Simulation summary

Within HSE06 hybrid DFT, B3 H4 Na3 O8 (#9) is found to have a calculated bandgap energy of 6.7 eV. Within HSE06 hybrid DFT, Cl6 Rb2 Rh1 Tl1 (#225) is found to have a calculated bandgap energy of 2.4 eV. Within r2SCAN meta-GGA, Ca3 Ni2 Sn3 (#12) is found to have a calculated bandgap energy of 0.0 eV. Ag2 Bi1 Ca5 (#140) was studied in r2SCAN meta-GGA, where its calculated bandgap energy equals 0.0 eV. Ag2 Hg1 Se2 Si1 Te2 (#5) was studied in HSE06 hybrid DFT, where its calculated bandgap energy equals 1.0 eV. Within HSE06 hybrid DFT, Li7SbO6 (P1) is found to have a calculated bandgap energy of 5.6 eV. Fe1 Na2 S2 (#72) was studied in HSE06 hybrid DFT, where its calculated bandgap energy equals 2.3 eV. NaIn(IO3)4 (P21/c) was studied in HSE06 hybrid DFT, where its calculated bandgap energy equals 4.5 eV. Ge1 I1 La1 (#164) was studied in HSE06 hybrid DFT, where its calculated bandgap energy equals 0.0 eV. Cs1 F6 Ni1 Pb1 (#149) was studied in HSE06 hybrid DFT, where its calculated bandgap energy equals 1.2 eV. Within HSE06 hybrid DFT, Ce3Pr5N8 (R-3m) (remark: 4f levels left out) is found to have a calculated bandgap energy of 0.0 eV. Within HSE06 hybrid DFT, Al1 Cl4 H4 N1 (#88) is found to have a calculated bandgap energy of 6.7 eV.